DFT results

Formula & Case & Method & Remark & Result \\
\hline
amorphous phase of In-Ga-Zn-O with 5:1:6 cation stoichiometry & O atom (bonded to 2 In and 2 Zn at 2.06 to 2.28 Å), pristine, quenched model 3 & r²SCAN & such values missed their lab check; a learned potential made the glass & ¹⁷O QCC (C_Q) -2.47 MHz; electric-field-gradient (EFG) asymmetry η 0.62 \\
net ALD reaction RuCl4(g) + 2/3 Al(CH3)3(g) → Ru(s) + 2 CH3Cl(g) + 2/3 AlCl3(g) & - & rev-vdW-DF2 & this method missed its lab check, putting depositions too far uphill & ΔE_elec of reaction -3.57 eV; Gibbs reaction energy at 200 °C, all gases at 1 bar each -3.91 eV; Gibbs reaction energy at 300 °C, all gases at 1 bar each -3.99 eV; Gibbs reaction energy at 400 °C, all gases at 1 bar each -4.06 eV \\
Ni(acac)2 adsorbed on Al/Ni-terminated NiAl(110) precovered with 2.4 CH3 per nm² & 1.64 nm² cell, acac: acetylacetonate & rev-vdW-DF2 & - & total net Bader charge summed over the adsorbate atoms -0.99 e; Δφ on adsorption -0.73 eV; upper end of the adsorbate's harmonic vibrational spectrum 3096 cm-1 \\
the gas-phase reaction BH2F → BHF + H & - & a collision-limit estimate on ωB97M(2)//PBE0-D3(BJ) with Lindemann falloff & not checked against measurements & log10 of an upper bound on the rate constant in s⁻¹ at 300 °C, in 100 Pa of N2 -28.0 \\
amorphous phase of In-Ga-Zn-O with 4:2:3 cation stoichiometry & O atom (bonded to 2 Ga and 1 Zn; to 2 Ga and 2 Zn without the defect; 1.96 Å from the defect) at interstitial H (charge +1; as a hydroxyl; nearest metals Ga at 2.4 Å, Zn at 2.5 Å, In at 2.5 Å, Zn at 2.7 Å and In at 2.7 Å) & HSE06 on r2SCAN geometries & such values missed their lab check; a learned potential made the glass & ¹⁷O QCC (C_Q) 3.94 MHz \\
isolated Ru atom adsorbed on Mo(110) covered by two pseudomorphic Ag overlayers & - & transition-state theory on r2SCAN+rVV10 & not checked against measurements; the added element's arrangement is assumed; the prefactor is assumed, and may be tenfold off & exchange rate per path with a surface atom at 25 °C 1.2 s⁻¹; exchange rate per path with a surface atom at 100 °C 370 s⁻¹; exchange rate per path with a surface atom at 250 °C 260000 s⁻¹; exchange rate per path with a surface atom at 400 °C 9.9e+06 s⁻¹ \\
perovskite SrHfO3 with 1 Y and 1 Ta both substituting for Hf per 8 formula units & most stable ordering identified (P-1), optimized at zero stress & r2SCAN+rVV10 & not checked against measurements & avg. bond distance for Sr 2.676 Å; min. Sr bond length 2.436 Å; effective coordination number of Sr 7.9; maximum Sr displacement from the ideal position 0.21 Å; avg. bond distance for Hf 2.080 Å; min. Hf bond length 2.030 Å \\
fluorinated bixbyite In2O3(111), with 3.4 F per nm² & reaction In(CH3)2* + F* → In vacancy + InF(CH3)2(g) at a top In atom (originally bonded to 3 O and 3 F), 1.78 nm² cell & r2SCAN+rVV10 & not checked against measurements; a state may be metastable & E_des of the etch product 2.53 eV \\
self-trapped holes (peroxide, charge state +2) in amorphous In-Ga-O (In:Ga = 1:1) & located within a few Å of an O atom contributing to the VBM, whose bonds were originally 1.88 Å to Ga and 2.06 and 2.08 Å to In & HSE06 & a learned potential made the glass; not checked against measurements, and a related check on crystals missed; a single hole may be bound too weakly; one site in one model & correlation energy U -0.08 eV \\
wurtzite GaN with Mg on 16.7% of the cation sites and Nb on 8.33% of the cation sites & stress-free, one quasi-random Ga36Mg8Nb4N48 cell, uniform polarization reversal through the layered hexagonal structure & PBEsol & the same calculation in r2SCAN+rVV10 missed its lab check; real films switch at far lower fields & forward intrinsic coercive field (maximum-slope estimate from the switching path) 29.9 MV/cm; homogeneous-switching coercive field from the path's steepest slope, backward 28.3 MV/cm \\
amorphous In-Ga oxide (In:Ga = 1:5) & O atom (bonded to 2 In and 2 Ga; 2.83 Å from the defect) at an O vacancy (charge 0; the missing O was bonded to 1 In and 2 Ga; nearest metals In at 1.5 Å, Ga at 1.8 Å, Ga at 2.5 Å, Ga at 3.4 Å and Ga at 3.7 Å) & r²SCAN & not checked against measurements; a learned potential made the glass; with the core hole its sign may differ & initial-state contribution to the O 1s binding energy shift from the average over O atoms in the defect-free film 0.24 eV; initial-state oxygen 1s core-electron binding energy minus that of the same atom without the defect -0.10 eV \\
a free-standing (101) film of 4 cation layers cut from anatase (I41/amd) TiO2 & 2×1 cell, with 2 HF taken up on each face per 39 Å² cell & LDA on r2SCAN+rVV10 geometries & not checked against measurements; these methods wrongly put other TiO2 phases below rutile & excess energy over bulk rutile (space group P42/mnm) and isolated HF at 0 K -174.7 meV per cation; relative energy of the corresponding bulk phase (bulk rutile, P42/mnm, taken as zero) -35.8 meV per cation \\